DFT results

DFT-PBEsol run on BaSrZrTiO6 (space group F-43m) finished: calculated largest energy gap near the Fermi level = 2.414 eV, calculated ε(lowest unoccupied) − ε(highest occupied) = 2.414 eV
DFT-PBEsol run on orthorhombic TiSi (titanium silicide) (space group Cmmm, #65), (010) facet, 8.2 Å film finished: E_vac − EF = 3.66 eV
vdW-DF-C09 run on rhombohedral ZnSiAsBi(11-20) slab (space group R3m, #160), 4.2 Å film finished: electron affinity (EA) = 4.09 eV
DFT-r2SCAN run on cubic BaCaSn2O6 (barium calcium tin oxide) (space group Fm-3m, #225) (remark: doubtful: the cell and its end members may not have kept one structure) finished: excess enthalpy over a mechanical mixture of Pm-3m BaSnO3 and Pm-3m CaSnO3 = 10.79 meV/atom
PBE+D3(BJ) run on trigonal Mo4S3Se4Te (space group P3m1, #156), point defect V_S^0 (site 1 of 3), 48-atom cell finished: average outward displacement of the defect's nearest neighbors = -0.018 angstrom, largest atomic shift in the host crystal = 0.054 angstrom
DFT (LDA) run on Nb2WMoSe8 (space group Pmm2), Br substituting for Se (site 2 of 4), 1 in 16 finished: electronic density of states near the Fermi level (within about 0.4 eV) = 0.318 states/eV per atom
DFT-PBE run on monoclinic MgLa2TiO6 (magnesium lanthanum titanium oxide) (space group P21/c, #14), (010) facet, 8.5 Å film finished: E_vac − E_VBM = 5.72 eV
PET-OMat-S (machine-learned potential) run on orthorhombic In2Ga2AlP5 (indium gallium aluminum phosphide) (space group Imm2, #44) finished: Debye temperature from elastic wave velocities = 366.0 K
r2SCAN+rVV10 run on orthorhombic Hf2TiNb2C2N3 (space group Imm2, #44) finished: electronic density of states near the Fermi level (within about 0.4 eV) = 0.385 states/eV per atom
RPBE run on rhombohedral Be3ZnSSe3 (space group R3m, #160) finished: hole effective mass (harmonic mean over directions) = 0.404 m_e
DFT-PBE run on AlN (aluminum nitride), (10-10)-oriented film, about 8 Å thick finished: E_vac − E_VBM = 5.64 eV
PBE+D3(BJ) run on monoclinic SnGeS2Se2 (space group Pm, #6) finished: formation enthalpy = -0.31 eV atom⁻¹
DFT-PBEsol run on monoclinic InGa2As3 (indium gallium arsenide) (space group Cm, #8) finished: lattice constant a = 7.110 angstrom, b = 12.29 angstrom, c-axis length = 4.092 angstrom, theoretical density = 5.439 g/cm³, average nearest-neighbor distance = 2.477 angstrom, average bond length from In to its 4 closest atoms = 2.619 angstrom
rev-vdW-DF2 run on monoclinic Hf3SSe5 (space group Cm, #8) (remark: doubtful) finished: electron band mass = 0.44 m_e
DFT-PBEsol run on rock-salt TiN (space group Fm-3m), Mo substituting for Ti, 1 in 16 finished: electronic density of states near the Fermi level (within about 0.4 eV) = 0.409 states/eV per atom
PET-MAD-S 1.6 (machine-learned potential) run on orthorhombic TaWO4 (tantalum tungsten oxide) (space group Cmmm, #65) finished: GH = 121.8 GPa, Hill Young's modulus EH = 318.6 GPa, VRH Poisson's ratio = 0.308
DFT-r2SCAN run on orthorhombic Ag2GeO3(100) slab (space group Pmmn, #59), 9.1 Å film finished: electron affinity (EA) = 5.33 eV
DFT-HSE06 run on tetragonal SnGeSi6 (space group P-42m, #111), point defect Si_Ge^0, 32-atom cell finished: calculated largest energy gap near the Fermi level = 0.703 eV, calculated ε(lowest unoccupied) − ε(highest occupied) = 0.703 eV
DFT-r2SCAN run on trigonal GaAl2As3 (gallium aluminum arsenide) (space group P3m1, #156), point defect Hg_Ga, 1 in 4 finished: lattice constant a = 4.022 angstrom, c-axis length = 9.940 angstrom, average nearest-neighbor distance at the 4-coordinate dopant site = 2.608 angstrom, ΔV_atom/V_atom = 1.638 %
DFT-r2SCAN run on InGaBP3 (space group P3m1) (remark: doubtful: it includes the strain energy of another functional's geometry) finished: formation enthalpy = -0.11 eV atom⁻¹
DFT (LDA) run on Nb2W2MoS10 (niobium tungsten molybdenum sulfide), point defect As_S (site 4 of 5) in a sheet, 1 in 20 (remark: doubtful: it includes the strain energy of another functional's geometry) finished: ΔE_sub = 2.59 eV
DFT-HSE06 run on wurtzite ZnTe(11-20) slab (space group P63mc, #186), 4.4 Å film finished: electron affinity (EA) = 2.65 eV [experiment: ZnTe (cubic, F-43m): electron affinity 3.5 eV]
DFT-PBEsol run on CsCl-type LiPb(110) slab, 14.9 Å film finished: E_vac − EF = 3.62 eV
DFT-PBEsol run on RuCu4Al10 (space group R-3m), Cd substituting for Al (site 5 of 5), 3.33% Cd finished: electronic density of states near the Fermi level (within about 0.4 eV) = 0.347 states/eV per atom